Within r²SCAN+rVV10, ordered Zr2Si0.75Ge0.25 (P422) is found to have a ΔE_f of -0.85 eV per atom.
Within vdW-DF2, lithium rubidium sulphate (F-43m) is found to have a ΔE_f of -2.02 eV per atom.
Within WC, ScHfS (P4/nmm) (remark: doubtful: it includes the strain energy of another functional's geometry) is found to have a ΔE_f of -1.29 eV per atom.
Within rev-vdW-DF2, Cd3Mg3S5Te (P3m1) is found to have a ΔE_f of -1.04 eV per atom.
FePtF6 (R-3) was studied in r2SCAN, where its ΔE_f equals -1.94 eV per atom.
Within SevenNet-0 (machine-learned potential), Zr2Zn3In (Pmm2) is found to have a ΔE_f of -0.27 eV per atom.
ordered In0.5Ga0.5At3 (C2) was studied in rVV10, where its ΔE_f equals -0.45 eV per atom.
Within HSE06, Sr2Ag3Al (Cm) is found to have a ΔE_f of -0.25 eV per atom.
MgZn2Se3 (Cm) was studied in r2SCAN, where its ΔE_f equals -1.04 eV per atom.
Within HSE06, Ag2ZnGeSe4 (I-42m) is found to have a ΔE_f of -0.41 eV per atom.
Within HSE06, La2Ni2AsP (P-6m2) is found to have a ΔE_f of -1.28 eV per atom.
Within r²SCAN+D3(BJ), ordered CdS0.625Te0.375 (P3m1) is found to have a ΔE_f of -0.69 eV per atom.
Within PET-OMat-S (machine-learned potential), TiRhAl2 (P4mm) is found to have a ΔE_f of -0.60 eV per atom.
Within r²SCAN+D3(BJ), Na2RaSnSe4 (I-42m) is found to have a ΔE_f of -1.32 eV per atom.
Cu2InGaSe4 (I-4) was studied in PET-OMAD-S+D3(BJ) (machine-learned potential), where its ΔE_f equals -0.36 eV per atom.
Within PBEsol, ScAsSSe3 (P1) is found to have a ΔE_f of -0.58 eV per atom.